Calculated properties

Al$_5$Ga$_3$P$_2$Sb$_6$ (space group Pm) by LAK (remark: doubtful: it includes the strain energy of another functional's geometry) → energy of mixing from Ga4PSb3 and Al4PSb3 in the R3m structure 7.594 meV/atom
B-niobium pentoxide (space group C2/c), Gd on the Nb site (GdNb), 1-in-8 replacement by PBEsol+SOC → calculated widest gap near the Fermi level 2.043 eV, calculated gap between filled and empty levels 0.000 eV [expt.: undoped Nb2O5 (U3O8 type): band gap 3.3 eV]
Al$_8$P$_7$As (space group Amm2), Ga on the Al site (GaAl) (site 6 of 6), 1-in-16 replacement by v2-sregTM → calculated widest gap near the Fermi level 1.599 eV, calculated gap between filled and empty levels 1.599 eV
Ba5La3S8 (space group R-3m), Se substituting for S (next to 4 Ba and 2 La), 1 in 16 by r²SCAN+D3(BJ)-ATM → density of states within about 0.4 eV of the Fermi level 0.342 states/eV per atom